Simulation summary

La2Ir2In [P4/mbm] by r2SCAN -> nearest-neighbour Ir–Ir distance 2.69 Å, La–Ir nearest-neighbor distance 2.95 Å, Ir–In nearest-neighbor distance 3.02 Å
Ca2PtZn4Ga3 [P-4m2] by r2SCAN -> Zn–Ga nearest-neighbor distance 2.45 Å, Pt–Zn nearest-neighbor distance 2.53 Å, Ca–Zn nearest-neighbor distance 3.20 Å
Y2Mg3Co2 [Cmmm] by r2SCAN -> nearest-neighbour Co–Co distance 2.22 Å, Y–Co nearest-neighbor distance 2.90 Å, Mg–Co nearest-neighbor distance 2.99 Å, nearest-neighbour Mg–Mg distance 3.20 Å
Sc12RhIn3 [P4/mmm] by r2SCAN -> Sc–Rh nearest-neighbor distance 2.92 Å, nearest-neighbour Sc–Sc distance 2.92 Å, Sc–In nearest-neighbor distance 3.19 Å
BiPtO3 [P2_1/m] by r2SCAN -> Pt–O nearest-neighbor distance 1.99 Å, Bi–O nearest-neighbor distance 2.15 Å
Sr3Ce2UAs6 [C2/m] by r2SCAN+rVV10 -> U–As nearest-neighbor distance 2.85 Å, Ce–As nearest-neighbor distance 2.97 Å, Sr–As nearest-neighbor distance 3.14 Å
Cs3U2O6(PO4) [C2/c] by r2SCAN -> P–O nearest-neighbor distance 1.54 Å, U–O nearest-neighbor distance 1.85 Å, Cs–O nearest-neighbor distance 3.00 Å
Mg2Pt3Si2 [R3m] by r2SCAN -> Mg–Pt nearest-neighbor distance 2.52 Å, Pt–Si nearest-neighbor distance 2.56 Å
NaPu2F8 [P-1] by r2SCAN -> Pu–F nearest-neighbor distance 2.27 Å, Na–F nearest-neighbor distance 2.30 Å
Hf2NbMn9 [R-3m] by r2SCAN -> nearest-neighbour Mn–Mn distance 2.48 Å, Hf–Mn nearest-neighbor distance 2.88 Å, Nb–Mn nearest-neighbor distance 2.95 Å
Na5GaSn2 [P2_1/m] by r2SCAN -> Ga–Sn nearest-neighbor distance 2.52 Å, Na–Sn nearest-neighbor distance 3.08 Å
Ca2Fe2Si2C [C2/m] by r2SCAN -> Fe–C nearest-neighbor distance 1.77 Å, Fe–Si nearest-neighbor distance 2.30 Å, Ca–C nearest-neighbor distance 2.62 Å